Calculated properties

Be-doped GaAs (10^17 cm⁻³) grown at 1000 °C with an anion share of 0.6 by VASP (PBEsol with hybrid band edges) (remark: in holes, at the solubility limit) → log₁₀(doping limit/cm⁻³) 20.31
WS2, doped with 10^20.6 cm⁻³ Nb, grown at 1100 °C with anion share 0.8 by HSE06 defect energies with mass action (remark: in holes, at the solubility limit) → log₁₀(doping limit/cm⁻³) 20.66
Zn-doped GaSb (10^18.87 cm⁻³) grown at 400 °C with an anion share of 0.8 by VASP (PBEsol with hybrid band edges) (remark: in holes, at the solubility limit) → log₁₀(doping limit/cm⁻³) 20.12
Zn-doped CuInSe2 (10^18 cm⁻³) grown at 950 °C with an anion share of 0.8 and a Cu share of 0.5 by VASP (PBEsol) (remark: in holes, at the solubility limit) → log₁₀(doping limit/cm⁻³) 20.86
SnS doped to 10^19.4 cm⁻³ with sodium, grown at 380 °C in 10^−4 bar of hydrogen with the anion chemical potential a fraction 1 of the way from the anion-poor to the anion-rich limit, and subsequently annealed at 350 °C by VASP (PBEsol) (remark: hydrogen from H2 or its compound with the anion, whichever gives it the lower chemical potential; in holes, at the solubility limit) → log₁₀(doping limit/cm⁻³) 20.27
K-doped SnSe (10^18.5 cm⁻³) grown at 360 °C with an anion share of 1 by VASP (PBEsol with hybrid band edges) (remark: in holes, at the solubility limit) → log₁₀(doping limit/cm⁻³) 18.78
WS2 with 50% WSe2, doped with 10^19.8 cm⁻³ Nb, grown at 600 °C with anion share 0.1 by VASP (PBEsol with hybrid band edges) (remark: in holes, at the solubility limit) → log₁₀(doping limit/cm⁻³) 19.07
ZnTe, doped with 10^20.5 cm⁻³ Li, grown at 1000 °C with anion share 1 by HSE (33% exact exchange) defect energies in mass action (remark: in holes, at the solubility limit) → log₁₀(doping limit/cm⁻³) 19.73
4H polytype of SiC containing 10^20.7 Al dopant atoms/cm³ after growth at 2200 °C in a 10^−1 bar hydrogen ambient with anion share 1 by HSE06 defect energies in mass action (remark: hydrogen from H2 or its compound with the anion, whichever gives it the lower chemical potential; in holes, at the solubility limit) → log₁₀(doping limit/cm⁻³) 19.38
doped diamond (C) sample (dopant B, dopant density 10^19.5/cm³, growth temp. 1700 °C) by VASP (PBEsol with hybrid band edges) (remark: in holes, at the solubility limit) → log₁₀(doping limit/cm⁻³) 17.76
WSe2 doped to 10^17.1 cm⁻³ with niobium, grown at 600 °C in 10^−3.5 bar of hydrogen with the anion chemical potential a fraction 0.3 of the way from the anion-poor to the anion-rich limit, and subsequently annealed at 425 °C by our DFT code (r²SCAN) (remark: in holes, at the solubility limit) → log₁₀(doping limit/cm⁻³) 20.68
GaSb with 40% AlSb, doped with 10^19.35 cm⁻³ Zn, grown at 695 °C with anion share 0.75 and 10^−4 bar of hydrogen, annealed at 350 °C by our DFT code (r²SCAN) (remark: in holes, at the solubility limit) → log₁₀(doping limit/cm⁻³) 20.73